Calculated properties

| crystal | symmetry | case | functional | remark | static k value |
|---|---|---|---|---|---|
| GaAl2BP4 | R3m | +1.2% biaxial strain in the (0001) plane | GGA-PBEsol | doubtful | 11.6 |